Relaxed structures from a DFT study of these cases:
- an O vacancy with added H near the interface of SiO2 on Si(001)
- an O vacancy near the interface of SiO2 on Si(001)

They can include metastable forms and reference structures, such as a clean host or a free molecule. Learned potentials proposed many of the starting structures, and made any amorphous part.

A periodic cell (H7O85Si166, charge +1), relaxed in r2SCAN:
258
Lattice="12.1738 0 0 0 12.1738 0 -0.3008 0.1299 29.8115" pbc="T T T"
O 5.967 6.08 0.068
O 3.797 1.404 0.183
Si 9.349 11.23 0.151
Si 2.44 8.942 0.384
Si 2.254 0.92 0.53
O 10.407 10.062 0.486
Si 4.483 5.554 0.61
Si 7.456 6.625 0.641
Si 11.717 7.663 0.628
Si 7.102 10.572 0.641
Si 5.277 1.936 0.669
Si 11.901 3.912 0.708
Si 9.553 3.282 0.87
O 9.894 0.287 1.035
Si 2.318 10.983 1.663
Si 3.509 7.341 1.799
Si 6.101 0.102 1.909
Si 1.111 2.445 1.927
Si 7.197 8.589 1.921
Si 10.905 9.417 1.931
Si 4.817 3.748 2.05
Si 8.41 4.975 2.009
Si 12.097 5.862 1.977
Si 9.66 1.407 2.212
Si 4.162 11.582 3.13
Si 1.757 6.658 3.245
Si 5.312 8.022 3.22
Si 0.508 10.432 3.15
Si 2.91 3.165 3.294
Si 9.028 9.107 3.326
Si 7.793 0.717 3.418
Si 11.578 1.812 3.439
Si 6.637 4.309 3.389
Si 10.235 5.572 3.372
Si 3.536 1.248 4.543
Si 1.118 8.571 4.529
Si 5.982 6.202 4.626
Si 4.743 9.825 4.606
Si 10.87 3.706 4.685
Si 2.357 4.941 4.71
Si 8.432 10.99 4.651
Si 12.121 12.135 4.705
Si 7.198 2.513 4.772
Si 9.642 7.362 4.751
Si 1.772 0.646 6.003
Si 5.321 1.874 6
Si 0.511 4.344 6.039
Si 4.19 5.564 6.027
Si 7.786 6.769 6.046
Si 11.511 8.004 6.005
Si 2.918 9.192 5.954
Si 6.582 10.403 5.987
Si 10.252 11.593 6.026
Si 9.056 3.107 6.066
Si 5.977 0.06 7.352
Si 9.662 1.266 7.383
Si 1.135 2.492 7.357
Si 4.767 3.715 7.367
Si 8.42 4.942 7.398
Si 12.089 6.176 7.384
Si 3.552 7.397 7.361
Si 7.192 8.603 7.389
Si 10.868 9.796 7.399
Si 2.352 11.007 7.365
Si 7.811 0.674 8.71
Si 11.483 1.905 8.732
Si 2.948 3.125 8.729
Si 6.591 4.32 8.738
Si 10.251 5.576 8.741
Si 1.738 6.78 8.738
Si 5.369 8.001 8.744
Si 0.517 10.447 8.736
Si 4.168 11.625 8.728
Si 9.027 9.197 8.752
Si -0.093 0.102 10.106
Si 3.555 1.293 10.081
Si 7.221 2.498 10.081
Si 10.882 3.745 10.093
Si 2.361 4.952 10.096
Si 5.973 6.158 10.093
Si 9.617 7.369 10.124
Si 1.113 8.613 10.078
Si 4.788 9.833 10.107
Si 8.424 11.046 10.092
Si 5.394 1.889 11.429
Si 9.038 3.143 11.437
Si 11.457 8.018 11.44
Si 2.938 9.231 11.419
Si 1.731 0.71 11.464
Si 0.549 4.351 11.459
Si 4.168 5.564 11.486
Si 7.773 6.768 11.484
Si 6.612 10.452 11.473
Si 10.243 11.675 11.454
Si 6.006 0.112 12.839
Si 9.647 1.348 12.815
Si 4.808 3.701 12.802
Si 8.394 4.927 12.838
Si -0.045 6.198 12.778
Si 3.562 7.442 12.799
Si 7.194 8.623 12.83
Si 10.816 9.838 12.796
Si 2.303 11.03 12.783
Si 1.153 2.539 12.862
Si 10.272 5.651 14.079
Si 0.479 10.396 14.131
Si 4.127 11.639 14.114
Si 7.836 0.784 14.211
Si 11.475 1.929 14.196
Si 3.041 3.068 14.211
Si 6.569 4.279 14.247
Si 1.732 6.908 14.184
Si 5.349 8.078 14.188
Si 9.009 9.23 14.185
Si 2.579 5.046 15.415
Si 10.78 3.808 15.481
Si 6.023 6.232 15.454
Si 9.846 7.464 15.507
Si 8.375 11.099 15.514
Si -0.155 12.209 15.484
Si 3.582 1.2 15.598
Si 0.956 8.628 15.638
Si 4.707 9.897 15.583
Si 7.144 2.477 15.761
Si 0.511 4.828 16.313
Si 8.002 6.665 16.624
Si 1.732 0.348 16.812
Si 6.402 10.994 16.809
Si 10.28 11.399 16.848
Si 8.87 3.665 16.914
Si 4.294 5.681 16.933
Si 2.721 9.572 16.859
Si 5.507 1.133 17.004
O 8.35 5.179 17.258
Si 11.311 8.36 17.276
O 10.72 9.927 17.406
O 2.236 11.058 17.424
O 0.503 5.722 17.67
H 4.663 4.496 17.767
O 7.765 7.735 17.835
H 10.04 0.132 18.005
O 1.248 1.361 18.023
O 3.051 8.605 18.206
O 6.755 10.211 18.238
O 9.321 3.117 18.387
Si 4.117 7.436 18.511
Si 6.971 8.716 18.812
O 5.499 8.045 19.053
Si 4.627 1.35 19.239
O 1.095 3.772 19.234
Si 0.283 5.177 19.181
Si 1.603 2.22 19.344
O 10.872 5.098 19.414
O 3.22 2.186 19.488
Si 9.772 3.933 19.712
O 4.37 11.994 19.771
O 3.69 6.625 20.048
O 5.73 2.07 20.188
O 0.973 6.244 20.214
H 2.717 6.444 20.164
O 7.779 8.751 20.202
O 8.492 4.615 20.412
O 0.773 1.599 20.597
O 10.585 2.902 20.605
H 2.227 10.875 20.572
O 6.078 5.657 20.779
Si 3.544 11.326 21.015
O 8.094 1.419 21.163
O 8.571 11.061 21.155
Si 11.534 1.852 21.349
O 10.637 0.505 21.424
Si 4.732 6.273 21.409
Si 6.623 1.975 21.531
Si 7.33 4.881 21.49
Si 8.131 9.567 21.545
O 4.361 10.072 21.636
Si 0.679 6.791 21.739
Si 9.069 0.277 21.776
O 11.471 7.576 21.936
O 1.967 7.74 22.006
O 6.788 3.484 22.1
O 3.391 0.269 22.179
O 5.02 7.63 22.172
O 3.934 5.164 22.25
O 9.335 8.927 22.379
O 6.815 9.577 22.47
O 5.896 1.037 22.644
Si 5.269 9.177 22.608
O 0.68 5.467 22.657
O 7.827 5.81 22.72
O 11.818 2.514 22.799
H 1.965 8.282 22.799
O 3.899 2.621 23.102
Si 10.508 8.14 23.119
Si 4.358 1.076 23.185
O 9.99 4.468 23.159
O 8.894 0.341 23.385
Si 3.849 4.154 23.544
Si 9.008 5.582 23.813
Si 10.976 3.395 23.868
O 9.862 6.94 23.995
O 11.38 9.056 24.14
Si 1.03 5.163 24.209
O 4.905 9.351 24.18
O 2.432 4.391 24.266
O 11.251 0.177 24.457
Si 9.786 0.838 24.633
O 5.032 4.476 24.599
O 4.239 0.412 24.66
O 10 2.437 24.711
O -0.134 4.202 24.795
O 1.676 11.962 24.909
O 1.128 6.579 24.971
O 4.785 6.992 25.11
O 8.435 5.094 25.232
Si 5.407 8.448 25.446
O 7.033 8.458 25.559
Si 0.203 12.103 25.578
Si 3.064 12.23 25.722
Si 4.944 5.55 25.818
Si 11.184 9.306 25.753
O 9.578 9.371 25.941
O 9.082 0.418 25.987
O -0.235 10.669 26.239
Si 1.105 7.306 26.43
O 2.242 8.46 26.432
O 0.3 1.255 26.544
Si 8.083 9.223 26.547
O 11.842 8.054 26.566
O 2.891 1.338 26.703
Si 7.773 5.017 26.706
O 3.679 5.157 26.72
O 6.293 5.67 26.681
O 3.281 10.94 26.661
O 7.461 10.701 26.784
O 4.788 8.912 26.868
O 7.483 3.488 27.13
Si 3.287 9.425 27.217
Si 8.246 12.045 27.227
Si 1.542 1.873 27.44
O 1.386 6.142 27.531
O 1.745 3.495 27.589
O 8.728 5.822 27.741
O 7.226 0.984 27.78
Si 2.482 4.946 27.783
O 8.222 8.425 27.937
Si 7.269 2.487 28.383
O 9.293 11.68 28.393
Si 8.743 7.119 28.758
O 2.966 9.35 28.796
O 1.254 1.169 28.867
H -0.168 4.3 29.114
O 5.869 2.628 29.203
O 3.165 5.141 29.236
H 6.045 10.49 29.187
O 8.54 2.776 29.331
O 10.265 7.393 29.306
O 0.646 8.448 29.795

A periodic cell (H7O85Si166, charge +1), relaxed in r2SCAN:
258
Lattice="12.1738 0 0 0 12.1738 0 -0.3008 0.1299 29.8115" pbc="T T T"
O 5.98 6.066 0.089
Si 9.366 11.242 0.096
O 3.82 1.372 0.205
Si 2.473 8.94 0.41
Si 2.269 0.914 0.541
O 10.431 10.093 0.481
Si 4.486 5.552 0.617
Si 11.736 7.671 0.623
Si 7.124 10.554 0.624
Si 5.298 1.906 0.695
Si 11.919 3.9 0.737
Si 7.466 6.616 0.665
Si 9.57 3.282 0.89
O 9.871 0.316 0.978
Si 2.33 10.971 1.685
Si 3.527 7.327 1.828
Si 6.122 0.064 1.924
Si 7.212 8.58 1.934
Si 10.918 9.422 1.921
Si 1.125 2.422 1.953
Si 8.422 4.962 2.03
Si 12.108 5.863 1.981
Si 4.824 3.729 2.052
Si 9.666 1.384 2.207
Si 5.336 7.992 3.246
Si 0.525 10.399 3.17
Si 4.184 11.543 3.15
Si 2.932 3.126 3.316
Si 1.774 6.624 3.263
Si 9.052 9.075 3.332
Si 7.816 0.67 3.432
Si 11.588 1.761 3.445
Si 6.648 4.271 3.4
Si 10.257 5.54 3.389
Si 3.558 1.204 4.565
Si 6.002 6.159 4.647
Si 1.135 8.53 4.551
Si 4.76 9.785 4.636
Si 10.887 3.658 4.694
Si 2.376 4.899 4.728
Si 8.452 10.943 4.673
Si -0.039 12.092 4.728
Si 7.213 2.466 4.782
Si 9.662 7.325 4.766
Si 1.793 0.588 6.023
Si 5.345 1.814 6.025
Si 4.213 5.507 6.049
Si 11.533 7.947 6.029
Si 2.94 9.133 5.985
Si 6.605 10.347 6.018
Si 9.073 3.051 6.079
Si 0.534 4.28 6.053
Si 7.811 6.713 6.068
Si 10.271 11.535 6.052
Si 9.678 1.207 7.403
Si 1.158 2.429 7.38
Si 4.789 3.651 7.394
Si 8.44 4.877 7.421
Si -0.061 6.108 7.401
Si 3.578 7.329 7.394
Si 7.214 8.538 7.419
Si 10.889 9.734 7.427
Si 2.37 10.945 7.392
Si 5.997 12.173 7.387
Si 7.834 0.612 8.744
Si 11.506 1.829 8.751
Si 2.974 3.044 8.759
Si 6.615 4.243 8.772
Si 10.282 5.49 8.76
Si 1.765 6.69 8.764
Si 5.4 7.916 8.784
Si 9.053 9.121 8.783
Si 0.542 10.369 8.766
Si 4.186 11.548 8.763
Si 3.581 1.213 10.123
Si 7.246 2.427 10.132
Si 10.908 3.658 10.12
Si 2.384 4.858 10.135
Si 5.999 6.065 10.145
Si 9.648 7.276 10.142
Si 1.136 8.522 10.099
Si 4.802 9.744 10.139
Si 8.447 10.974 10.117
Si -0.064 12.2 10.13
Si 1.755 0.625 11.505
Si 5.418 1.806 11.482
Si 9.078 3.06 11.486
Si 0.576 4.226 11.497
Si 4.187 5.456 11.537
Si 7.828 6.649 11.52
Si 11.492 7.896 11.462
Si 2.958 9.11 11.456
Si 6.63 10.372 11.492
Si 10.272 11.601 11.474
Si -0.017 6.07 12.81
Si 7.21 8.516 12.81
Si 10.845 9.735 12.776
Si 2.341 10.925 12.796
Si 9.696 1.262 12.861
Si 1.187 2.431 12.935
Si 4.825 3.601 12.88
Si 8.455 4.827 12.923
Si 3.549 7.317 12.859
Si 6.033 12.192 12.884
Si 9.016 9.172 14.144
Si 0.498 10.285 14.115
Si 7.879 0.702 14.242
Si 10.371 5.469 14.176
Si 5.386 7.95 14.176
Si 4.149 11.525 14.156
Si 11.503 1.833 14.281
Si 3.06 2.974 14.311
Si 6.607 4.184 14.307
Si 1.756 6.656 14.251
Si 9.736 7.35 15.433
Si 5.997 6.134 15.493
Si 8.414 11 15.525
Si -0.121 12.058 15.506
Si 2.523 4.865 15.617
Si 1.062 8.495 15.566
Si 4.782 9.748 15.566
Si 3.592 1.069 15.659
Si 10.944 3.7 15.652
Si 7.193 2.374 15.814
Si 7.945 6.597 16.664
Si 2.834 9.324 16.826
Si 6.436 10.904 16.802
Si 1.778 12.234 16.844
Si 8.936 3.588 16.936
Si 0.704 4.308 16.945
Si 11.292 8.301 16.934
Si 10.32 11.249 16.878
Si 5.549 1.023 17.02
Si 4.336 5.544 17.023
O 8.329 5.094 17.195
O 2.338 10.782 17.368
O 10.764 9.758 17.473
O 0.474 5.756 17.709
H 4.816 4.334 17.756
O 7.835 7.649 17.914
H 10.087 12.127 18.054
O 1.253 0.721 18.243
O 1.064 3.317 18.189
O 3.048 8.378 18.171
O 6.838 10.165 18.228
O 9.399 3.241 18.475
Si 11.613 6.627 18.575
Si 4.156 7.28 18.643
Si 7.018 8.68 18.843
O 5.53 8.058 19.03
Si 1.589 2.063 19.056
O 10.405 5.738 19.137
Si 4.614 1.315 19.214
O 3.197 2.147 19.246
Si 9.75 4.317 19.64
H 1.466 6.702 19.739
O 4.351 11.992 19.843
O 0.537 6.848 20.017
O 3.637 6.681 20.103
O 5.593 2.147 20.201
O 7.868 8.837 20.21
O 8.434 4.731 20.448
O 0.795 2.01 20.466
O 10.881 3.607 20.518
H 2.075 11.12 20.567
O 6.053 5.753 20.74
O 7.971 1.498 21.048
O 10.555 1.001 21.073
Si 3.42 11.407 21.058
Si 11.544 2.291 21.172
O 8.74 11.19 21.166
Si 4.673 6.348 21.344
Si 6.535 2.062 21.509
Si 7.252 4.975 21.5
Si 8.063 9.765 21.525
Si 9.109 0.517 21.639
Si 0.497 7.283 21.706
H 2.428 8.598 21.697
O 4.021 10.023 21.686
O 11.164 7.756 21.921
O 1.488 8.512 21.879
O 6.72 3.562 22.084
O 3.37 0.336 22.237
O 4.994 7.702 22.161
O 6.593 9.918 22.175
O 3.995 5.215 22.258
O 0.848 5.939 22.509
O 9.034 9.069 22.601
Si 5.167 9.266 22.55
O 5.871 1.119 22.657
O 11.77 2.701 22.72
O 7.707 5.895 22.756
Si 4.346 1.145 23.232
O 3.862 2.68 23.17
O 9.85 4.535 23.151
Si 10.284 8.274 23.201
O 9.058 0.659 23.25
Si 3.845 4.235 23.539
Si 10.967 3.574 23.822
Si 8.89 5.65 23.836
O 9.74 7.008 24.045
Si 1.074 5.447 24.062
O 2.389 4.545 24.154
O 11.257 9.142 24.161
O 4.981 9.429 24.154
O 11.323 0.274 24.426
Si 9.886 0.993 24.594
O -0.156 4.536 24.584
O 5 4.53 24.635
O 4.268 0.465 24.704
O 10.168 2.575 24.802
O 1.206 6.773 24.948
O 1.72 11.997 24.962
O 4.78 7.065 25.102
O 8.342 5.128 25.248
Si 5.425 8.512 25.428
O 7.051 8.495 25.578
Si 0.234 12.168 25.582
Si 3.1 0.12 25.777
Si 4.912 5.628 25.827
Si 11.165 9.381 25.783
O 9.097 0.463 25.877
O 9.573 9.413 26.035
O -0.256 10.751 26.239
Si 1.127 7.41 26.439
O 2.253 8.566 26.507
O 0.317 1.314 26.557
O 11.854 8.136 26.57
Si 8.065 9.272 26.592
O 2.911 1.421 26.729
Si 7.716 5.087 26.735
O 3.63 5.244 26.707
O 6.24 5.746 26.725
O 7.464 10.768 26.762
O 3.322 11.032 26.756
O 4.817 8.989 26.852
O 7.438 3.565 27.179
Si 8.296 12.101 27.158
Si 3.332 9.5 27.267
Si 1.551 1.933 27.46
O 1.36 6.212 27.52
O 1.724 3.557 27.604
O 7.293 1.043 27.732
O 8.705 5.898 27.73
Si 2.452 5.016 27.781
O 8.175 8.491 28
O 9.328 11.701 28.336
Si 7.29 2.517 28.395
Si 8.734 7.167 28.777
O 1.271 1.21 28.882
O 3.042 9.375 28.854
H -0.154 4.268 29.139
O 5.899 2.589 29.236
O 3.155 5.191 29.232
H 6.035 10.463 29.192
O 8.57 2.809 29.331
O 10.269 7.425 29.304
O 0.679 8.444 29.802

A periodic cell (H7O85Si166, charge +1), relaxed in r2SCAN:
258
Lattice="12.1738 0 0 0 12.1738 0 -0.3008 0.1299 29.8115" pbc="T T T"
O 0.978 8.322 0.001
O 5.98 6.072 0.103
Si 9.364 11.253 0.101
O 3.821 1.38 0.213
Si 2.473 8.946 0.404
Si 2.268 0.925 0.543
O 10.427 10.1 0.481
Si 4.484 5.562 0.627
Si 11.735 7.681 0.631
Si 7.122 10.562 0.628
Si 5.298 1.916 0.701
Si 11.919 3.907 0.74
Si 7.465 6.618 0.682
Si 9.57 3.287 0.897
O 9.873 0.317 0.995
Si 2.331 10.978 1.681
Si 3.527 7.339 1.832
Si 6.122 0.072 1.928
Si 7.21 8.588 1.941
Si 10.915 9.434 1.923
Si 1.123 2.43 1.958
Si 8.42 4.963 2.042
Si 12.107 5.87 1.985
Si 4.821 3.737 2.06
Si 9.666 1.391 2.217
Si 0.526 10.408 3.168
Si 4.183 11.549 3.151
Si 2.93 3.132 3.321
Si 1.773 6.632 3.264
Si 5.334 8.001 3.251
Si 9.051 9.084 3.335
Si 7.814 0.677 3.438
Si 6.645 4.275 3.408
Si 10.257 5.545 3.394
Si 11.588 1.768 3.452
Si 3.556 1.209 4.568
Si 1.133 8.538 4.55
Si 4.758 9.793 4.639
Si 10.886 3.665 4.699
Si 2.374 4.907 4.73
Si 6 6.165 4.65
Si 8.451 10.949 4.676
Si -0.038 12.097 4.729
Si 7.21 2.471 4.789
Si 9.66 7.332 4.768
Si 1.792 0.592 6.026
Si 5.342 1.817 6.029
Si 11.532 7.954 6.029
Si 2.938 9.138 5.985
Si 6.604 10.352 6.02
Si 9.072 3.056 6.083
Si 0.533 4.287 6.055
Si 4.211 5.512 6.051
Si 7.81 6.718 6.068
Si 10.272 11.539 6.054
Si 9.678 1.21 7.404
Si 1.158 2.435 7.38
Si 4.786 3.655 7.395
Si 8.438 4.883 7.422
Si -0.064 6.114 7.401
Si 3.574 7.334 7.394
Si 7.211 8.541 7.419
Si 10.888 9.738 7.428
Si 2.368 10.947 7.393
Si 5.994 12.176 7.389
Si 7.833 0.613 8.743
Si 11.506 1.833 8.75
Si 2.972 3.047 8.761
Si 6.612 4.247 8.77
Si 10.281 5.495 8.759
Si 1.762 6.695 8.764
Si 5.397 7.92 8.783
Si 9.052 9.122 8.78
Si 0.541 10.37 8.769
Si 4.183 11.549 8.764
Si 3.577 1.213 10.122
Si 7.243 2.429 10.127
Si 10.907 3.662 10.118
Si 2.378 4.862 10.133
Si 5.994 6.069 10.143
Si 9.648 7.28 10.142
Si 1.135 8.522 10.104
Si 4.797 9.745 10.14
Si 8.445 10.972 10.113
Si -0.062 12.205 10.126
Si 1.754 0.621 11.507
Si 5.416 1.806 11.476
Si 9.075 3.062 11.479
Si 0.573 4.226 11.498
Si 4.18 5.463 11.533
Si 7.825 6.654 11.514
Si 11.49 7.894 11.467
Si 2.956 9.11 11.461
Si 6.627 10.373 11.489
Si 10.272 11.6 11.462
Si 9.692 1.258 12.845
Si -0.019 6.065 12.818
Si 7.207 8.519 12.809
Si 10.855 9.744 12.77
Si 2.34 10.923 12.803
Si 1.185 2.427 12.934
Si 4.81 3.603 12.864
Si 8.452 4.831 12.913
Si 3.545 7.318 12.867
Si 6.03 12.194 12.88
Si 9.019 9.193 14.123
Si 0.503 10.275 14.128
Si 7.879 0.708 14.231
Si 10.363 5.459 14.178
Si 5.385 7.954 14.182
Si 4.154 11.523 14.155
Si 11.496 1.807 14.265
Si 3.059 2.969 14.308
Si 6.592 4.195 14.281
Si 1.752 6.653 14.263
Si 9.741 7.371 15.4
Si 5.958 6.118 15.498
Si 8.418 11.011 15.52
Si -0.118 12.051 15.514
Si 10.931 3.66 15.636
Si 2.516 4.852 15.618
Si 1.055 8.483 15.587
Si 4.782 9.753 15.573
Si 3.597 1.067 15.655
Si 7.149 2.388 15.782
Si 7.921 6.645 16.598
Si 2.837 9.323 16.838
Si 6.445 10.908 16.805
Si 1.786 12.239 16.847
Si 8.904 3.553 16.891
Si 0.684 4.278 16.925
Si 10.32 11.24 16.883
Si 5.547 1.029 17.027
Si 4.308 5.536 17.05
Si 11.279 8.279 16.959
O 8.451 5.161 17.196
O 2.338 10.785 17.365
O 10.748 9.746 17.475
O 0.367 5.736 17.597
H 4.809 4.321 17.76
O 7.878 7.648 17.899
H 9.532 5.673 18.127
H 10.085 12.119 18.057
O 1.284 0.735 18.247
O 1.037 3.322 18.196
O 3.079 8.397 18.183
O 6.88 10.168 18.221
O 9.248 3.159 18.464
Si 11.664 6.615 18.608
Si 4.166 7.285 18.665
Si 7.05 8.682 18.838
O 10.235 5.608 18.874
O 5.57 8.049 18.972
Si 1.607 2.083 19.058
Si 4.62 1.35 19.223
O 3.214 2.202 19.231
Si 9.683 4.155 19.654
O 4.336 12.034 19.837
O 0.172 6.614 20.05
O 3.72 6.722 20.142
O 5.613 2.175 20.205
O 7.888 8.828 20.214
O 10.926 3.582 20.435
O 0.826 2.002 20.475
O 8.464 4.692 20.508
H 2.098 11.086 20.577
O 6.108 5.758 20.769
H 2.39 8.035 21.049
O 10.559 1.015 21.061
O 7.98 1.504 21.062
O 8.767 11.188 21.123
Si 3.432 11.418 21.067
Si 11.575 2.279 21.172
Si 4.736 6.382 21.38
Si 6.538 2.063 21.525
Si 8.105 9.763 21.531
Si 9.119 0.505 21.631
Si 7.27 4.969 21.562
Si 0.438 7.119 21.579
O 1.626 8.202 21.612
O 4.119 10.09 21.688
O 11.241 7.818 22.032
O 6.738 3.554 22.126
O 3.343 0.374 22.223
O 5.091 7.733 22.177
O 6.656 9.937 22.206
O 4.056 5.247 22.289
O 0.736 5.828 22.518
O 9.086 9.097 22.61
Si 5.214 9.301 22.565
O 5.854 1.118 22.653
O 11.76 2.719 22.706
O 7.745 5.901 22.792
O 9.069 0.616 23.242
Si 4.325 1.164 23.229
O 3.865 2.708 23.18
O 9.906 4.59 23.175
Si 10.333 8.321 23.258
Si 3.86 4.264 23.56
Si 10.979 3.576 23.841
Si 8.936 5.69 23.875
Si 1.049 5.434 24.064
O 9.751 7.062 24.103
O 2.413 4.599 24.173
O 11.25 9.224 24.239
O 5.014 9.456 24.17
O 11.319 0.28 24.454
Si 9.872 0.981 24.593
O -0.118 4.463 24.648
O 4.25 0.478 24.698
O 5.016 4.53 24.665
O 10.13 2.57 24.77
O 1.138 6.775 24.943
O 1.707 12.009 24.983
O 4.807 7.075 25.1
O 8.383 5.136 25.273
Si 5.444 8.524 25.434
O 7.07 8.504 25.599
Si 0.228 12.193 25.616
Si 3.095 0.126 25.782
Si 4.933 5.645 25.839
O 9.07 0.464 25.873
Si 11.168 9.426 25.857
O 9.579 9.443 26.128
O -0.261 10.8 26.319
Si 1.122 7.42 26.43
O 2.269 8.56 26.478
O 0.318 1.358 26.564
O 11.87 8.174 26.621
Si 8.059 9.284 26.633
O 2.915 1.424 26.742
O 3.656 5.275 26.732
O 6.264 5.767 26.734
Si 7.734 5.099 26.751
O 7.446 10.776 26.798
O 3.329 11.032 26.751
O 4.825 8.99 26.859
O 7.446 3.579 27.192
Si 8.282 12.112 27.167
Si 3.334 9.497 27.253
Si 1.56 1.956 27.466
O 1.369 6.228 27.517
O 1.744 3.577 27.611
O 7.281 1.058 27.738
Si 2.463 5.039 27.786
O 8.718 5.906 27.755
O 8.145 8.495 28.04
O 9.322 11.729 28.345
Si 7.288 2.529 28.403
Si 8.731 7.174 28.8
O 3.03 9.372 28.84
O 1.271 1.231 28.887
H -0.153 4.273 29.142
O 5.898 2.607 29.246
O 3.149 5.208 29.247
H 6.027 10.471 29.201
O 8.568 2.808 29.343
O 10.267 7.439 29.318
